GGA-PBE predicts that PtCuLa<sub>4</sub>O<sub>8</sub> (Cmmm) (remark: doubtful: it includes the strain energy of another functional's geometry) has an excess enthalpy over a mechanical mixture of I4/mmm La<sub>2</sub>CuO<sub>4</sub> and I4/mmm La<sub>2</sub>PtO<sub>4</sub> of -19.29 meV per atom.